Within DFT (PBEsol), polar orthorhombic Hf0.5Zr0.5O2 containing Si on 6.25% of cation sites and uncompensated V_O on 1.56% of O sites (stress-free, one quasi-random Hf15Zr15Si2O63 cell, uniform polarization reversal with the polar and spacer layers swapping roles) (remark: the same calculation in r2SCAN+rVV10 missed its lab check; real films switch at far lower fields) is found to have an intrinsic coercive field from the maximum slope of the switching path, forward of 31.5 MV/cm and an E_c,int from the path's maximum slope, backward direction of 13.2 MV/cm. Within DFT (PBEsol), wurtzite AlN co-doped with Ca (4.17% of cation sites) and Sn (4.17% of cation sites) (stress-free, one quasi-random Al44Ca2Sn2N48 cell, uniform polarization reversal through the layered hexagonal structure) (remark: the same calculation in r2SCAN+rVV10 missed its lab check; real films switch at far lower fields) is found to have an intrinsic coercive field from the maximum slope of the switching path, forward of 26.3 MV/cm and an E_c,int from the path's maximum slope, backward direction of 26.6 MV/cm.